According to MGGAC, Pt substituting for Mg (site 1 of 2) in beta-MgMoO4 in C2/m (1 in 8) has a total magnetic moment per cell of 2.008 μB and a largest local spin magnetic moment μ$_{spin}$ of 1.419 μB.
According to WC, the neutral fluorine vacancy (V$_\text{F}$) (6-fold site) in tetragonal Rb$_4$TlF$_5$ in I4, no. 79 (40-site supercell) has a total magnetic moment per cell of 1 μB and a largest local spin magnetic moment μ$_{spin}$ of 0.469 μB.
At the rev-vdW-DF2 level, Ni substituting for Cu in CuSiO3 in P21/m (1 in 6) (remark: not the ground state) shows a total magnetic moment per cell of 5 μB and a largest local spin magnetic moment μ$_{spin}$ of 0.627 μB.
At the rMS-RPBEl level, the neutral bismuth vacancy (V$_\text{Bi}$) (site 1 of 2) in rhombohedral MnBi$_2$GeS$_6$ in R3, no. 146 (30-site supercell) (remark: not the ground state; doubtful: the cells may differ in a second way, such as a distortion that only some of them made, so their differences needn't come from the stated change) shows a total magnetic moment per cell of 10 μB and a largest local spin magnetic moment μ$_{spin}$ of 4.155 μB.
At the r²SCAN level, Cu substituting for Cd (site 4 of 4) in Cd6SeTe5 in R3 (1 in 12) (remark: doubtful) shows a total magnetic moment per cell of 0.484 μB and a largest local spin magnetic moment μ$_{spin}$ of 0.115 μB.
At the HSE level, monoclinic Cd$_6$Zn$_2$S$_2$AsSe$_5$ in Pm, no. 6 (near pair) (remark: doubtful: the k-mesh, or the interpolation on it, may be too coarse) shows a total magnetic moment per cell of 0.500 μB and a largest local spin magnetic moment μ$_{spin}$ of 0.071 μB.
At the r²SCAN level, substitutional chlorine on the oxygen site (Cl$_\text{O}$) in rhombohedral ScCuOS in R-3m, no. 166 (sublattice concentration 1/8) shows a total magnetic moment per cell of 1 μB and a largest local spin magnetic moment μ$_{spin}$ of 0.134 μB.
At the GGA-PBEsol level, a neutral P vacancy in Al2PAs in P-4m2 (32-atom cell) (remark: doubtful: the moment doesn't fit the electron count, so bands are partly filled on this k-mesh) shows a total magnetic moment per cell of 0.706 μB and a largest local spin magnetic moment μ$_{spin}$ of 0.031 μB.
According to rMS-RPBEl, a neutral helium interstitial (He$_\text{i}$) in cubic K$_2$FeO$_6$I in Fm-3m, no. 225 (40-site supercell) (remark: not the ground state) has a total magnetic moment per cell of 20 μB and a largest local spin magnetic moment μ$_{spin}$ of 4.046 μB.
According to GGA-PBEsol, substitutional rhenium on the silicon site (Re$_\text{Si}$) in hexagonal SiO$_2$ in P6$_3$22, no. 182 (with 8.33% rhenium) has a total magnetic moment per cell of 1 μB.
According to SCAN+rVV10, a neutral H interstitial in CsSnGaF6 in P1 (27-atom cell) has a total magnetic moment per cell of 1 μB and a largest local spin magnetic moment μ$_{spin}$ of 0.367 μB.
At the r²SCAN level, Cr substituting for Cu in delafossite CuGaO2 in R-3m (14.3% Cr) shows a total magnetic moment per cell of 5 μB.